Simulation summary

Compound & Space group & System & Theory & Result \\
\hline
BaZnPF & P4/nmm & Zn vacancy (V$_{Zn}$) & HSE06 & transition level above valence band (0/-2) 0.28 eV; transition level below conduction band (0/-2) 0.94 eV \\
monocalcium dialuminate & C2/c & (110)-oriented surface, a half layer of O termination above Al and CaO$_2$ and, on the other side, O termination above Al, a half layer of O and Al & r2SCAN & mean surface energy 1.37 J/m²; filled surface states above valence top 0.98 eV; empty surface states below conduction bottom 0.14 eV; mean tensile surface stress averaged over directions -1.1 N/m \\